Calculated properties

## Sr₂ZrNbO₆ in I4/m
SCAN results
mean density of states in a window of roughly ±0.2 eV centred on EF: 0.250 states/eV per atom

## Ni3Pt in R-3m
GGA-PBEsol results
mean density of states in a window of roughly ±0.2 eV centred on EF: 1.602 states/eV per atom
⟨vF⟩: 2.681 10⁵ m/s
spin polarization around the Fermi energy: -76.21 %
maximum atom-resolved spin moment: 0.707 μ_B

## MoB₂ in P6/mmm, at the lattice parameters of VB₂
GGA-PBEsol results
mean density of states in a window of roughly ±0.2 eV centred on EF: 0.397 states/eV per atom
⟨vF⟩: 7.481 10⁵ m/s
VRH shear modulus G: 238.6 GPa
isotropic Young's modulus in the Voigt–Reuss–Hill (VRH) scheme: 618.7 GPa
elastic constant C11: 811.9 GPa
elastic constant C12: 304.8 GPa
experiment: unstrained MoB2 (phase not stated): Young's modulus = 569 GPa

## Hf₃Ti₂N₅ in R3̄m, (0001) plane strained biaxially by -0.8%
GGA-PBE results
mean density of states in a window of roughly ±0.2 eV centred on EF: 0.397 states/eV per atom
ΔE vs. the undeformed cell: 2.175 meV atom⁻¹
mean in-plane stress σ∥ (positive = tensile): -3.891 GPa

## Cu4SnN4 in P-43m
r²SCAN+D3(BJ) results
mean density of states in a window of roughly ±0.2 eV centred on EF: 0.682 states/eV per atom

## W
GGA-PBE results
mean density of states in a window of roughly ±0.2 eV centred on EF: 0.451 states/eV per atom
⟨vF⟩: 8.192 10⁵ m/s

## Hf₄CrN₅ in I4/m, (001) plane strained biaxially by -1%
GGA-PBEsol results
mean density of states in a window of roughly ±0.2 eV centred on EF: 0.347 states/eV per atom
spin polarization around the Fermi energy: 7.24 %
maximum atom-resolved spin moment: 1.908 μ_B
ΔE vs. the undeformed cell: 4.870 meV atom⁻¹
mean in-plane stress σ∥ (positive = tensile): -7.335 GPa

## PbCdSnTe4 in R3m, -1.5% uniaxial strain along [0001]
GGA-PBE results
mean density of states in a window of roughly ±0.2 eV centred on EF: 0.557 states/eV per atom

## PbZn₂PSb in P4mm, under 1 GPa
GGA-PBE results
mean density of states in a window of roughly ±0.2 eV centred on EF: 0.386 states/eV per atom

## CdSn3O4 in Pmm2, at 6 GPa
PBE+D3 results
remark: doubtful
mean density of states in a window of roughly ±0.2 eV centred on EF: 0.128 states/eV per atom

## Hf4C3N in Pm-3m
revTPSS results
mean density of states in a window of roughly ±0.2 eV centred on EF: 0.177 states/eV per atom

## HfFe₂ in Fd3̄m
GGA-PBEsol results
mean density of states in a window of roughly ±0.2 eV centred on EF: 0.794 states/eV per atom
spin polarization around the Fermi energy: -3.01 %
VRH shear modulus G: 87.86 GPa
isotropic Young's modulus in the Voigt–Reuss–Hill (VRH) scheme: 227.3 GPa
elastic constant C44: 102.8 GPa
maximum atom-resolved spin moment: 1.754 μ_B

## ZrTi₃Si₄ in Pm
DFT-LDA results
mean density of states in a window of roughly ±0.2 eV centred on EF: 0.318 states/eV per atom

## B2 MgY
DFT-LDA results
mean density of states in a window of roughly ±0.2 eV centred on EF: 1.204 states/eV per atom
⟨vF⟩: 2.879 10⁵ m/s

## CuGaS₂ in P3m1, (0001) plane strained biaxially by -2%
r2SCAN meta-GGA results
remark: doubtful
mean density of states in a window of roughly ±0.2 eV centred on EF: 0.039 states/eV per atom

## CrFeGe in P6̄2m
GGA-PBEsol results
mean density of states in a window of roughly ±0.2 eV centred on EF: 0.879 states/eV per atom
spin polarization around the Fermi energy: 66.23 %
maximum atom-resolved spin moment: 1.690 μ_B

## MgCu₂ in I4/mmm, -1.5% uniaxial deformation along [100]
GGA-PBE results
mean density of states in a window of roughly ±0.2 eV centred on EF: 0.317 states/eV per atom
⟨vF⟩: 10.51 10⁵ m/s
σ_uniaxial (tensile > 0): 0.613 GPa

## Mn₃PtNi₂Sb₃ in P3m1
r2SCAN meta-GGA results
mean density of states in a window of roughly ±0.2 eV centred on EF: 0.271 states/eV per atom
spin polarization around the Fermi energy: 55.72 %
maximum atom-resolved spin moment: 3.894 μ_B

## CdHgTe₂ in P6̄m2
RPBE results
remark: doubtful
mean density of states in a window of roughly ±0.2 eV centred on EF: 0.188 states/eV per atom

## PbSiCSn in R3m, +2.25% shear strain between [1-100] and [0001]
r²SCAN+rVV10 results
mean density of states in a window of roughly ±0.2 eV centred on EF: 0.339 states/eV per atom
⟨vF⟩: 8.489 10⁵ m/s
ΔE vs. the undeformed cell: -0.237 meV atom⁻¹
shear stress τ: -0.111 GPa

## Ni3Zn3GaSb in Amm2, -2.4% biaxial strain in the (001) plane
WC results
mean density of states in a window of roughly ±0.2 eV centred on EF: 0.433 states/eV per atom

## Zr₄InAlN₂ in P6̄m2, +2% biaxial strain parallel to (0001), zero out-of-plane strain
GGA-PBEsol results
mean density of states in a window of roughly ±0.2 eV centred on EF: 0.391 states/eV per atom
ΔE vs. the undeformed cell: 13.16 meV atom⁻¹
mean in-plane stress σ∥ (positive = tensile): 6.388 GPa

## AgGaSSe in Cm, on the lattice of InGaSSe
PBE+D3(BJ) results
mean density of states in a window of roughly ±0.2 eV centred on EF: 0.555 states/eV per atom
⟨vF⟩: 3.072 10⁵ m/s

## Si₇C in P4̄3m
GFN1-xTB (tight binding) results
mean density of states in a window of roughly ±0.2 eV centred on EF: 0.200 states/eV per atom
VRH shear modulus G: 52.24 GPa
isotropic Young's modulus in the Voigt–Reuss–Hill (VRH) scheme: 134.6 GPa
elastic constant C11: 155.0 GPa
elastic constant C12: 81.31 GPa
elastic constant C44: 66.03 GPa